| Compound | System | Theory | Remark | log10 uptake rate on Mo(110) minus log10 uptake rate on SiOCH at 250 °C | log10 uptake rate on Mo(110) minus log10 uptake rate on SiOCH at 350 °C |
|---|---|---|---|---|---|
| bare Mo(110) versus methylated amorphous SiO2 (a model of SiOCH), with 2.8 Si-CH3 and 1.4 OH per nm² | initial uptake of bis(ethylcyclopentadienyl)ruthenium after the inhibitor butylphosphonic acid (100 Pa; a layer with a one-molecule gap in each cell wherever it stays, which leaves SiOCH with none), 10 Pa precursor partial pressure | transition-state theory on r2SCAN+rVV10 (no better than guessing on published processes) | this method missed its lab check on sticking probabilities; first steps on ideal surfaces, not a film's selectivity; one patch of a glass that a learned potential made; the slab may have a lower form; this approach missed its lab check on selectivity; uptake on Mo(110) may be too low; uptake on SiOCH may be too high | -19.3 | -17.1 |